We ran LAK on r2SCAN geometries on an O atom (bonded to 1 In, 1 Ga and 1 Zn; 3.83 Å from the defect) at interstitial H (charge +1; as a hydroxyl; nearest metals Ga at 2.4 Å, In at 2.7 Å, In at 2.7 Å, Ga at 3.0 Å and Zn at 3.3 Å) in amorphous indium gallium zinc oxide with an atomic ratio of In:Ga:Zn = 1:3:2 (remark: such values missed their lab check; a learned potential made the glass; the sign means little, as η is near 1) and found that its ¹⁷O QCC (C_Q) is -4.08 MHz.
When an O atom (bonded to 1 In, 2 Ga and 1 Zn at 1.83 to 2.28 Å) in amorphous InGaZnO4 cooled from the melt at 3 K/ps (pristine, quenched model 5) is calculated with r2SCAN with semicore states (remark: such values missed their lab check; a learned potential made the glass), the ¹⁷O QCC (C_Q) is -3.92 MHz.
We ran r²SCAN on an O atom (of a hydroxyl; neighbours In at 2.06 Å (which has 6 O), In at 2.17 Å (6 O); H at 0.985 Å; 0.98 Å from the defect) at interstitial H (charge -1; as a hydroxyl; nearest metals In at 2.5 Å, In at 2.6 Å, In at 2.6 Å, Ga at 2.9 Å and In at 3.0 Å) in amorphous indium gallium zinc oxide with an atomic ratio of In:Ga:Zn = 1:2:1 (remark: such values missed their lab check; a learned potential made the glass; it may ionize in a larger cell; metals trap two of the electrons, and in HSE06 such forms are almost never as stable as charge +1; includes a lasting rearrangement of the glass; the sign means little, as η is near 1) and found that its ¹⁷O QCC (C_Q) is 5.78 MHz and its EFG asymmetry parameter η is 0.87.
We ran LAK on r2SCAN geometries on an O atom (bonded to 2 Ga and 2 Zn; 3.59 Å from the defect) at interstitial H (charge +1; as a hydroxyl; nearest metals Ga at 2.4 Å, Zn at 2.5 Å, Zn at 2.5 Å, Zn at 2.6 Å and Zn at 2.8 Å) in amorphous Ga-Zn-O with Ga:Zn = 1:2 (remark: such values missed their lab check; a learned potential made the glass; includes a lasting rearrangement of the glass) and found that its ¹⁷O QCC (C_Q) is -3.00 MHz.
We ran r²SCAN on an O atom (bonded to 3 In at 2.06 to 2.11 Å) in amorphous indium gallium zinc oxide with an atomic ratio of In:Ga:Zn = 4:1:1 (pristine, quenched model 3) (remark: such values missed their lab check; a learned potential made the glass) and found that its ¹⁷O QCC (C_Q) is 4.45 MHz and its EFG asymmetry parameter η is 0.74.
We ran r²SCAN on an O atom (bonded to 1 In, 1 Ga and 1 Zn; 2.76 Å from the defect) at an O vacancy holding one H (charge +1; as H on metal; the missing O was bonded to 2 In, 1 Ga and 1 Zn; nearest metals In at 2.1 Å, Zn at 2.2 Å, In at 2.2 Å, Ga at 2.5 Å and Zn at 3.0 Å) in amorphous In-Ga-Zn oxide (In:Ga:Zn = 2:1:1) (remark: such values missed their lab check; a learned potential made the glass) and found that its ¹⁷O QCC (C_Q) is 5.84 MHz and its EFG asymmetry parameter η is 0.63.
When an O atom (bonded to 4 In; 3.25 Å from the defect) at an O vacancy holding one H (charge +1; as H on metal; the missing O was bonded to 3 In; nearest metals In at 2.3 Å, In at 2.7 Å, In at 2.8 Å, In at 2.8 Å and In at 3.6 Å) in amorphous In2O3 is calculated with LAK on r2SCAN geometries (remark: such values missed their lab check; a learned potential made the glass), the ¹⁷O QCC (C_Q) is 4.04 MHz.
When an O atom (bonded to 4 In; 3.83 Å from the defect) at an O vacancy (charge 0; the missing O was bonded to 3 In and 1 Zn; nearest metals Zn at 1.9 Å, In at 2.1 Å, In at 2.2 Å, In at 2.7 Å and Zn at 3.3 Å) in amorphous In-Zn-O with In:Zn = 1:1 is calculated with r²SCAN (remark: such values missed their lab check; a learned potential made the glass; the structure isn't a minimum in HSE06; it may ionize in a larger cell), the ¹⁷O QCC (C_Q) is -1.85 MHz and the EFG asymmetry parameter η is 0.53.